Calculated properties

At the B2GP-PLYP-D3(BJ)//ωB97X-D3(BJ) level, gaseous Ru(acac)(cod)⁺ (triplet, cation of: (acetylacetonato)(1,5-cyclooctadiene)ruthenium) shows an electronic energy of the singlet relative to the triplet of 0.29 eV.
At the B2GP-PLYP-D3(BJ)//ωB97X-D3(BJ) level, gaseous Mo(OMe)3⁻ (triplet, anion of: trimethoxomolybdenum) (remark: the singlet is spin-contaminated, so the true gap is probably about twice this) shows an electronic energy of the singlet relative to the triplet of 0.43 eV.
According to B2GP-PLYP-D3(BJ)//ωB97X-D3(BJ), gaseous TaCl3Br⁻ (triplet, anion of: bromotrichlorotantalum) (remark: the singlet is spin-contaminated, so the true gap may differ much; a ground state's spin is unsure) has an electronic energy of the singlet relative to the triplet of 0.11 eV.
According to PBE0-D3(BJ)//ωB97X-D3(BJ), gaseous Cu(OH)(dmap)⁺ (triplet, cation of: (1-dimethylamino-2-propoxo)(hydroxo)copper) (remark: the singlet is spin-contaminated, so the true gap is probably about twice this; a ground state's spin is unsure; the ion is at best metastable) has an electronic energy of the singlet relative to the triplet of 0.06 eV.
According to ωB97M-V//ωB97X-D3(BJ), gaseous V(NMe2)2⁺ (triplet, cation of: bis(dimethylamido)vanadium) (remark: the singlet is spin-contaminated, so the true gap is probably about twice this) has an electronic energy of the singlet relative to the triplet of 0.49 eV.
At the B2GP-PLYP-D3(BJ)//ωB97X-D3(BJ) level, gaseous Rh(OMe) (name: methoxorhodium) (remark: the singlet is spin-contaminated, so the true gap may differ much) shows an electronic energy of the singlet relative to the triplet of 0.26 eV.
At the ωB97M-V//ωB97X-D3(BJ) level, gaseous PtCl⁺ (triplet, cation of: platinum monochloride) (remark: the singlet is spin-contaminated, so the true gap is probably about twice this) shows an electronic energy of the singlet relative to the triplet of 0.15 eV.
According to r²SCAN-D4//ωB97X-D3(BJ), gaseous V(OH)2⁻ (triplet, anion of: dihydroxovanadium) (remark: the singlet is spin-contaminated, so the true gap is probably about twice this; a ground state's spin is unsure) has an electronic energy of the singlet relative to the triplet of 0.27 eV.
According to B2GP-PLYP-D3(BJ)//ωB97X-D3(BJ), gaseous Ta(OH)2⁺ (triplet, cation of: dihydroxotantalum) (remark: the singlet is spin-contaminated, so the true gap may differ much; a ground state's spin is unsure) has an electronic energy of the singlet relative to the triplet of 0.10 eV.
At the PBE0-D3(BJ)//ωB97X-D3(BJ) level, gaseous ReF5 (name: rhenium pentafluoride) (remark: the singlet is spin-contaminated, so the true gap is probably about twice this) shows an electronic energy of the singlet relative to the triplet of 0.37 eV.
According to PBE0-D3(BJ)//ωB97X-D3(BJ), gaseous Ir(N2)⁺ (triplet, cation of: (dinitrogen)iridium) (remark: the singlet is spin-contaminated, so the true gap is probably about twice this) has an electronic energy of the singlet relative to the triplet of 0.23 eV.
According to ωB97M-V//ωB97X-D3(BJ), gaseous GeI⁻ (triplet, anion of: iodogermylidyne radical) (remark: the singlet is spin-contaminated, so the true gap is probably about twice this) has an electronic energy of the singlet relative to the triplet of 0.23 eV.
According to B2GP-PLYP-D3(BJ)//ωB97X-D3(BJ), gaseous V(NMe2)3 (name: tris(dimethylamido)vanadium) (remark: the singlet is spin-contaminated, so the true gap is probably about twice this) has an electronic energy of the singlet relative to the triplet of 0.45 eV.
At the PBE0-D3(BJ)//ωB97X-D3(BJ) level, gaseous TiCpH (name: (cyclopentadienyl)hydridotitanium) (remark: the singlet is spin-contaminated, so the true gap is probably about twice this) shows an electronic energy of the singlet relative to the triplet of 0.33 eV.
At the B2GP-PLYP-D3(BJ)//ωB97X-D3(BJ) level, gaseous IrCl(PF3) (name: chloro(trifluorophosphine)iridium) (remark: the singlet is spin-contaminated, so the true gap may differ much) shows an electronic energy of the singlet relative to the triplet of 0.14 eV.
According to ωB97M-V//ωB97X-D3(BJ), gaseous WHCl2⁺ (triplet, cation of: dichlorohydridotungsten) (remark: the singlet is spin-contaminated, so the true gap is probably about twice this) has an electronic energy of the singlet relative to the triplet of 0.32 eV.